DFT results

| formula | symmetry | system | method | result |
|---|---|---|---|---|
| AgSbF4 | P4/mmm, tetragonal | - | r2SCAN | a 3.860 Å; lattice parameter c 5.835 Å; D_calc 5.837 g/cm3; mean nearest-neighbour (NN) spacing 2.354 Å; average distance from Sb to its 8 nearest neighbors 2.319 Å |
| Ga4GeSb2Se | I-42m | Bi substituting for Sb, 1 in 10 | r2SCAN | a 5.956 Å; lattice parameter c 11.93 Å; mean dopant-site bond length (CN = 4) 2.685 Å; relative change in mean atomic volume 0.525 % |
| VTi2Se6 | C2/m, monoclinic | - | rVV10 | a 16.23 Å; lattice constant b 3.516 Å; lattice parameter c 7.493 Å; D_calc 5.078 g/cm3; mean nearest-neighbour (NN) spacing 2.556 Å; conventional unit cell angle β 108.4 ° |
| Sr5Ca3Si4 | Pm | Ge substituting for Si (site 4 of 4), 1 in 8 | HSE06 | a 8.124 Å; lattice constant b 4.984 Å; lattice parameter c 9.247 Å; mean dopant-site bond length (CN = 9) 3.317 Å; relative change in mean atomic volume 0.196 % |
| RbSbO2 | C2/c, monoclinic | - | HSE06 | a 8.040 Å; lattice constant b 9.377 Å; lattice parameter c 5.579 Å; D_calc 4.548 g/cm3; mean nearest-neighbour (NN) spacing 2.176 Å; conventional unit cell angle β 123.8 ° |
| AlInSb2 | R3m, rhombohedral | substitutional lead impurity at the indium site, -1% biaxial strain in the (0001) plane (cubic {111}), 1 in 7 substituted | PBEsol | a 4.440 Å; lattice parameter c 22.38 Å; mean dopant-site bond length (CN = 4) 2.909 Å; relative change in mean atomic volume 1.375 % |
| Al9Ni2 | P21/c, monoclinic | substitutional zinc impurity at the aluminum site (site 5 of 5), 1/36 substitution | r2SCAN | a 6.157 Å; lattice constant b 6.233 Å; lattice parameter c 8.561 Å; mean dopant-site bond length (CN = 2) 2.519 Å; relative change in mean atomic volume -0.079 % |
| Ta5RhPt4 | P4/mmm | - | r2SCAN | a 2.812 Å; lattice parameter c 20.28 Å; D_calc 18.52 g/cm3; mean nearest-neighbour (NN) spacing 2.802 Å; minimum distance between any two atoms 2.778 Å |
| Bi2Se3 (bismuth(III) selenide) | R-3c, rhombohedral | - | PBEsol | a 7.398 Å; lattice parameter c 19.47 Å |
| Sc5SiSe5 | C2/m, monoclinic | - | r2SCAN | a 12.22 Å; lattice constant b 5.451 Å; lattice parameter c 7.694 Å; D_calc 4.425 g/cm3; mean nearest-neighbour (NN) spacing 2.693 Å; conventional unit cell angle β 108.4 ° |
| Ga4Al3P2As5 | R3m | - | r2SCAN | a 3.969 Å; lattice parameter c 68.03 Å |
| Rh5Ru7 | P3m1, trigonal | substitutional iron impurity at the rhodium site (site 4 of 5), 20% Fe substitution | r2SCAN | a 2.701 Å; lattice parameter c 25.63 Å; mean dopant-site bond length (CN = 12) 2.664 Å; relative change in mean atomic volume -0.664 % |